DFT results

Crystal  Theory  d(C_ads–Rh_surf), shortest [angstrom]  Length of the longest C-C bond within the adsorbed species [angstrom]  Intramolecular C–H bond length of the adsorbed species [angstrom]
CHCC adsorbed on the Rh (211) facet  rev-vdW-DF2  1.98  1.37  1.09